With CCSD(T)//ωB97X-D3(BJ), we obtain for the gas-phase dissociative electron attachment e⁻ + LaH(iPr)2 → LaH(iPr)⁻ (rearranged) + iPr (remark: not checked against measurements; spin-contaminated) a thermochemical threshold energy at 0 K of 1.80 eV.
With B2GP-PLYP-D3(BJ)//ωB97X-D3(BJ), we obtain for the gas-phase ion-pair formation e⁻ + SePhCl → SePh⁺ + Cl⁻ + e⁻ (remark: not checked against measurements) a thermochemical threshold energy at 0 K of 7.16 eV.
Calculations on the gas-phase dissociative electron attachment e⁻ + LaCl2(NEt2) → LaCl(NEt2) + Cl⁻ with ωB97M-V//ωB97X-D3(BJ) (remark: not checked against measurements) yield a thermochemical threshold energy at 0 K of 1.85 eV.
Calculations on the gas-phase dissociative ionization e⁻ + InMe(NHtBu) → InMe⁺ + NHtBu + 2 e⁻ with CCSD(T)//ωB97X-D3(BJ) (remark: not checked against measurements) yield a thermochemical threshold energy at 0 K of 8.82 eV.
Calculations on the Cr(CO)4(PH3)⁻ + CO channel of dissociative attachment to Cr(CO)5(PH3) in the gas phase with r2SCAN-D4//ωB97X-D3(BJ) (remark: not checked against measurements) yield a thermochemical threshold energy at 0 K of -0.01 eV.
Calculations on the formation of the SbH(NiPr2)⁺/H⁻ ion pair in electron collisions with free SbH2(NiPr2) molecules with CCSD(T)//ωB97X-D3(BJ) (remark: not checked against measurements) yield a thermochemical threshold energy at 0 K of 8.25 eV.
Calculations on the gas-phase dissociative electron attachment e⁻ + NbCl5(OMe2) → NbCl4(OMe2)⁻ + Cl with ωB97M-V//ωB97X-D3(BJ) (remark: not checked against measurements; far from the other functionals) yield a thermochemical threshold energy at 0 K of 0.36 eV.
Calculations on the gas-phase dissociative ionization e⁻ + Te(OH)(OtBu) → Te(OtBu) + OH⁺ + 2 e⁻ with CCSD(T)//ωB97X-D3(BJ) (remark: not checked against measurements) yield a thermochemical threshold energy at 0 K of 15.84 eV.
Calculations on the gas-phase dissociative ionization e⁻ + Pd(MeCp)(allyl) → Pd(allyl)⁺ + MeCp + 2 e⁻ with PBE0-D3(BJ)//ωB97X-D3(BJ) (remark: not checked against measurements) yield a thermochemical threshold energy at 0 K of 9.39 eV.
With CCSD(T)//ωB97X-D3(BJ), we obtain for the gas-phase dissociative electron attachment e⁻ + PPhCl2 → PPhCl⁻ + Cl (remark: not checked against measurements) a thermochemical threshold energy at 0 K of 1.55 eV.
With PBE0-D3(BJ)//ωB97X-D3(BJ), we obtain for the gas-phase dissociative electron attachment e⁻ + Hf(vinyl)(NMe2)3 → Hf(vinyl)(NMe2)2 + NMe2⁻ (remark: not checked against measurements) a thermochemical threshold energy at 0 K of 3.62 eV.
With PBE0-D3(BJ)//ωB97X-D3(BJ), we obtain for the gas-phase dissociative ionization e⁻ + SbH(iPr)2 → SbH(iPr) + iPr⁺ + 2 e⁻ (remark: not checked against measurements) a thermochemical threshold energy at 0 K of 9.46 eV.
Calculations on the gas-phase dissociative ionization e⁻ + Te(NH2)(NEt2) → Te(NEt2)⁺ + NH2 + 2 e⁻ with CCSD(T)//ωB97X-D3(BJ) (remark: not checked against measurements; a ground state's spin is unsure) yield a thermochemical threshold energy at 0 K of 9.40 eV.
Calculations on the gas-phase dissociative ionization e⁻ + BBr3(thf) → BBr3 + THF⁺ + 2 e⁻ (thf: tetrahydrofuran) with CCSD(T)//ωB97X-D3(BJ) (remark: not checked against measurements) yield a thermochemical threshold energy at 0 K of 10.29 eV.
With B2GP-PLYP-D3(BJ)//ωB97X-D3(BJ), we obtain for the gas-phase dissociative ionization e⁻ + Sc(OH)(OEt)2 → Sc(OH)(OEt) + OEt⁺ (rearranged) + 2 e⁻ (remark: not checked against measurements) a thermochemical threshold energy at 0 K of 11.23 eV.
With ωB97M-V//ωB97X-D3(BJ), we obtain for the gas-phase dissociative ionization e⁻ + V(NtBu)H3 → V(NtBu)H2⁺ (rearranged) + H + 2 e⁻ (remark: not checked against measurements; unsure, as CCSD(T) disagrees) a thermochemical threshold energy at 0 K of 8.15 eV.
Calculations on the gas-phase dissociative electron attachment e⁻ + NbF5(thf) → NbF4(thf) + F⁻ (thf: tetrahydrofuran) with B2GP-PLYP-D3(BJ)//ωB97X-D3(BJ) (remark: not checked against measurements) yield a thermochemical threshold energy at 0 K of 2.10 eV.
With CCSD(T)//ωB97X-D3(BJ), we obtain for the gas-phase dissociative electron attachment e⁻ + TiCl3(NSi2H6) → TiCl2(NSi2H6) + Cl⁻ (remark: not checked against measurements; some of this molecule's thresholds have a large triples correction) a thermochemical threshold energy at 0 K of 0.68 eV.
Calculations on the gas-phase ion-pair formation e⁻ + TiCl4(PH3) → TiCl3(PH3)⁺ + Cl⁻ + e⁻ with CCSD(T)//ωB97X-D3(BJ) (remark: not checked against measurements; some of this molecule's thresholds have a large triples correction) yield a thermochemical threshold energy at 0 K of 7.22 eV.
With CCSD(T)//ωB97X-D3(BJ), we obtain for the gas-phase dissociative electron attachment e⁻ + HfCl4(CO) → HfCl4⁻ + CO (remark: not checked against measurements) a thermochemical threshold energy at 0 K of -0.92 eV.
With PBE0-D3(BJ)//ωB97X-D3(BJ), we obtain for the gas-phase dissociative electron attachment e⁻ + VCl3(NEt2) → VCl2(NEt2) + Cl⁻ (remark: not checked against measurements; a structure keeps a stray imaginary mode) a thermochemical threshold energy at 0 K of -0.20 eV.
Calculations on the gas-phase dissociative electron attachment e⁻ + La(SiMe3)Cl2 → La(SiMe3)Cl + Cl⁻ with B2GP-PLYP-D3(BJ)//ωB97X-D3(BJ) (remark: not checked against measurements) yield a thermochemical threshold energy at 0 K of 1.93 eV.
With CCSD(T)//ωB97X-D3(BJ), we obtain for the gas-phase ion-pair formation e⁻ + YH(NMe2)2 → Y(NMe2)2⁺ + H⁻ + e⁻ (remark: not checked against measurements) a thermochemical threshold energy at 0 K of 7.55 eV.
With ωB97M-V//ωB97X-D3(BJ), we obtain for the gas-phase dissociative electron attachment e⁻ + P(NEtMe)2(OH) → P(NEtMe)2⁻ + OH (remark: not checked against measurements) a thermochemical threshold energy at 0 K of 3.60 eV.